Within HSE06, Mg at the Dy position (MgDy) in orthorhombic Dy2ZnS4 [#62] (Wyck. 4a, frac. coords. 0 0 0) (remark: 4f levels left out) is found to have a (-/3+) CTL above the VBM of 0.44 eV and a (-/3+) CTL below the CBM of 2.88 eV. Within r2SCAN with HSE06 band edges, a Tb interstitial (Tb_i) in cubic Tb3Cu3Sb4 [#220] is found to have a number of unpaired spins in the +3 charge state (4f electrons not counted) of 2. Within r2SCAN with HSE06 band edges, Ti at the Ta position (TiTa) in monoclinic Ba2BiTaO6 [#12] (remark: The perfect crystal gains by a distortion that a defect or a carrier set off in another calculation, so it is probably unstable at 0 K, and these numbers are for the undistorted form) is found to have a (2-/-) CTL above the VBM of 3.20 eV and a (2-/-) CTL below the CBM of 0.34 eV. Within r2SCAN, a neutral vacant Si site (VSi) in orthorhombic Sr2Si5N8 [#31] (Si-rich growth, Wyckoff site 4b at x = 0.25, y = 0.67, z = 0.19) is found to have a change in total magnetic moment of 0.0 μB. The complex formed by a F interstitial and In at the Hf position (F_i–In_Hf) in monoclinic hafnia was studied in HSE06 (remark: In_Hf–F_i(0) can rearrange into a lower defect; the host may rearrange around In_Hf–F_i(0); In_Hf–F_i can rearrange into a lower defect), where its (2-/0) CTL above the VBM equals 1.83 eV and its (2-/0) CTL below the CBM equals 3.85 eV. Within r2SCAN with HSE06 band edges, Al on Ge's site in CaGeSiO5 [C2/c] (remark: further charges may be stable) is found to have a zero-phonon line (ZPL) for electron capture at q = 0 of 3.87 eV, a dFC (electron capture, initial charge state 0) of 1.35 eV, a mean phonon energy ħω for electron capture at q = 0 of 69 meV, a lower limit of the Huang-Rhys parameter for electron capture at q = 0 of 19.5, a classical activation energy for non-radiative electron capture by a centre of charge 0 of 1.18 eV and a luminescence band maximum for radiative capture of an electron by the defect with charge 0 of 2.52 eV. Within r2SCAN+rVV10, the tetragonal TiTe4(001) surface [#124] (terminated by half a plane of Te over Ti) is found to have a work function φ of 5.43 eV. Within r2SCAN, Ga on Hf's site next to Ta on Hf's site in HfZrO4 [Pc] (an ordered alloy) (remark: some electrons of Ga_Hf–Ta_Hf(-4) may be the host's own; the host may rearrange around Ga_Hf–Ta_Hf(-4); some electrons of Ta_Hf(-3) may be the host's own) is found to have a binding energy of the complex (energy released on pairing) for (Ga_Hf–Ta_Hf)^4- from Ga_Hf^- + Ta_Hf^3- of -0.18 eV. Within r2SCAN, the (001) surface of tau-MnAl [P4/mmm] (ending in Mn over Al and, on the other side, ending in Al over Mn) is found to have an average surface energy of 2.02 J/m^2 and an average of the principal surface stresses (mean of both faces, tension positive) of 0.1 N/m. Within r2SCAN, the tetragonal Ag2HgGeS4(101) surface [#121] (terminated by half a plane of Hg over S) is found to have a vertical relaxation of surface mercury (negative towards the centre of the slab) of -1.15 Å. monoclinic Pt2IrO6 [#12] was studied in HSE06, where its theoretical monolayer band gap equals 1.69 eV. A Te interstitial (Te_i) in tetragonal Sr2TeF2 [#139] (optimal growth conditions for forming the defect) was studied in r2SCAN with HSE06 band edges (remark: further charges may be stable), where its defect formation enthalpy with the Fermi energy at midgap equals 2.27 eV.